First-principles data

When the surface reaction IrO(hfac)(ads) → IrO(ads) + hfac(ads) on Ir(100) (hfac: hexafluoroacetylacetonate) is calculated with harmonic transition-state theory on rev-vdW-DF2 (remark: this method missed its lab check on barriers; the saddle is mainly another motion than the bond's breaking), the log10 of the forward rate constant in s⁻¹ (200 °C) is 8.5, the log10 of the forward rate constant in s⁻¹ (300 °C) is 9.3, the log10 of the forward rate constant in s⁻¹ (400 °C) is 9.9 and the log10 of the backward rate constant in s⁻¹ (300 °C, per site at unit coverages) is -0.8.

When the decomposition of surface-bound BCl2 to surface-bound BCl and chlorine adatom on Rh(100) is calculated with harmonic transition-state theory on optB88-vdW//rev-vdW-DF2 (remark: the same calculation in rev-vdW-DF2 missed its lab check on barriers; no saddle was found on the path), the log10 of the forward rate constant in s⁻¹ (200 °C) is 11.4, the log10 of the forward rate constant in s⁻¹ (300 °C) is 11.9, the log10 of the forward rate constant in s⁻¹ (400 °C) is 12.2 and the log10 of the backward rate constant in s⁻¹ (300 °C, per site at unit coverages) is 1.6.

We ran harmonic transition-state theory on r2SCAN+rVV10//rev-vdW-DF2 on the reaction tmm* → CH2CCH2* + CH2* on Hf/N-terminated HfN(100) (tmm: trimethylenemethane) (remark: the same calculation in rev-vdW-DF2 missed its lab check on barriers) and found that its log10 of the forward rate constant in s⁻¹ (200 °C) is -7.0, its log10 of the forward rate constant in s⁻¹ (300 °C) is -3.4, its log10 of the forward rate constant in s⁻¹ (400 °C) is -0.9 and its log10 of the backward rate constant in s⁻¹ (300 °C, per site at unit coverages) is 6.1.

We ran harmonic transition-state theory on rev-vdW-DF2 on the reaction Zr(CH3)Cp2Cl* → ZrCp2Cl* + CH3* on Al-terminated D023-ZrAl3(110) (remark: this method missed its lab check on barriers; only an estimate, as no saddle converged) and found that its log10 of the forward rate constant in s⁻¹ (200 °C) is 6.0, its log10 of the forward rate constant in s⁻¹ (300 °C) is 7.2, its log10 of the forward rate constant in s⁻¹ (400 °C) is 8.0 and its log10 of the backward rate constant in s⁻¹ (300 °C, per site at unit coverages) is 1.0.

When COOH* dissociation to CO2* + H* on CO/Ru(10-15) with 8.9 CO species/nm² (A = 1.35 nm²) is calculated with harmonic transition-state theory on rev-vdW-DF2 (remark: this method missed its lab check on clean surfaces' barriers; the layer rearranges into a higher form than its reference, and a lower one may exist; the search may have missed a lower arrangement of the layer), the log10 of the forward rate constant in s⁻¹ (200 °C) is 5.0, the log10 of the forward rate constant in s⁻¹ (300 °C) is 6.3, the log10 of the forward rate constant in s⁻¹ (400 °C) is 7.3 and the log10 of the backward rate constant in s⁻¹ (300 °C, per site at unit coverages) is 4.1.

When the reaction CH3C(CH)NCHCH* → CH3CCH* + CHCHN* on Ni/Si-terminated NiSi(010) (axes b < a < c) is calculated with harmonic transition-state theory on RPBE//rev-vdW-DF2, the log10 of the forward rate constant in s⁻¹ (200 °C) is -0.8, the log10 of the forward rate constant in s⁻¹ (300 °C) is 1.5, the log10 of the forward rate constant in s⁻¹ (400 °C) is 3.1 and the log10 of the backward rate constant in s⁻¹ (300 °C, per site at unit coverages) is 0.8.

When the reaction H2* → 2 H* on Al-terminated θ-CuAl2(001) precovered with 7.5 I per nm² (A = 1.46 nm²) is calculated with harmonic transition-state theory on optB88-vdW//rev-vdW-DF2 (remark: the same calculation in rev-vdW-DF2 missed its lab check on clean surfaces' barriers; the surface itself rearranges; the layer rearranges into a higher form than its reference, and a lower one may exist; may include a further rebuilding of the surface), the log10 of the forward rate constant in s⁻¹ (200 °C) is -3.9, the log10 of the forward rate constant in s⁻¹ (300 °C) is -1.6, the log10 of the forward rate constant in s⁻¹ (400 °C) is -0.1, the log10 of the backward rate constant in s⁻¹ (300 °C, per site at unit coverages) is 4.6 and the log10 of the reaction probability per collision from the gas (300 °C, if the layer doesn't block it) is -12.5.

When the surface reaction Al(CH3)2ClF_ads → Al(CH3)2Cl_ads + F_ads on RuAl(110), Al/Ru termination is calculated with harmonic transition-state theory on optB88-vdW//rev-vdW-DF2 (remark: the same calculation in rev-vdW-DF2 missed its lab check on barriers; an adsorbate has partly split; only an estimate, as no saddle converged), the log10 of the forward rate constant in s⁻¹ (200 °C) is 6.8, the log10 of the forward rate constant in s⁻¹ (300 °C) is 8.0 and the log10 of the forward rate constant in s⁻¹ (400 °C) is 8.9.

When the Mo(CO)6 + O → Mo(CO)5 + CO2 reaction with all species adsorbed on Mo(111) is calculated with harmonic transition-state theory on RPBE//rev-vdW-DF2 (remark: a lower minimum lies just before the saddle), the log10 of the forward rate constant in s⁻¹ (200 °C, per site at unit coverages) is 0.3.

We ran harmonic transition-state theory on r2SCAN+rVV10//rev-vdW-DF2 on the surface reaction SiH2I2* → SiH2I* + I* on silicon-terminated CoSi2(111) precovered with 1.8 PF3/nm² (A = 1.12 nm²) (remark: the same calculation in rev-vdW-DF2 missed its lab check on clean surfaces' barriers) and found that its log10 of the forward rate constant in s⁻¹ (200 °C) is 6.2, its log10 of the forward rate constant in s⁻¹ (300 °C) is 7.3, its log10 of the forward rate constant in s⁻¹ (400 °C) is 8.0 and its log10 of the backward rate constant in s⁻¹ (300 °C, per site at unit coverages) is -5.1.

When the dissociation of adsorbed NH3 into adsorbed NH2 and H on Al/Co-terminated CoAl(110) with 3.3 preadsorbed I atoms per nm² (A = 0.91 nm²) is calculated with harmonic transition-state theory on r2SCAN+rVV10//rev-vdW-DF2 (remark: the same calculation in rev-vdW-DF2 missed its lab check on clean surfaces' barriers; the slab's lower magnetic state isn't used), the log10 of the forward rate constant in s⁻¹ (200 °C) is 4.8, the log10 of the forward rate constant in s⁻¹ (300 °C) is 6.2, the log10 of the forward rate constant in s⁻¹ (400 °C) is 7.1 and the log10 of the backward rate constant in s⁻¹ (300 °C, per site at unit coverages) is -0.6.

We ran harmonic transition-state theory on rev-vdW-DF2 on the decomposition of surface-bound CHNCH to surface-bound CHNC and hydrogen adatom on Pt(111) (remark: this method missed its lab check on barriers) and found that its log10 of the forward rate constant in s⁻¹ (200 °C) is 5.0, its log10 of the forward rate constant in s⁻¹ (300 °C) is 6.5, its log10 of the forward rate constant in s⁻¹ (400 °C) is 7.5 and its log10 of the backward rate constant in s⁻¹ (300 °C, per site at unit coverages) is 6.9.

When the fragmentation of surface-bound SiBr3CH3 into SiBr3 and CH3 adsorbates on ZrSi2(021) (Si as the terminating layer, unit cell edges c < a < b) is calculated with harmonic transition-state theory on r2SCAN+rVV10//rev-vdW-DF2 (remark: the same calculation in rev-vdW-DF2 missed its lab check on barriers; only an estimate, as no saddle converged; further bonds break past the saddle), the log10 of the forward rate constant in s⁻¹ (200 °C) is -0.6, the log10 of the forward rate constant in s⁻¹ (300 °C) is 1.7, the log10 of the forward rate constant in s⁻¹ (400 °C) is 3.3, the log10 of the backward rate constant in s⁻¹ (300 °C, per site at unit coverages) is -9.9 and the log10 of the reaction probability per collision from the gas (300 °C) is -11.1.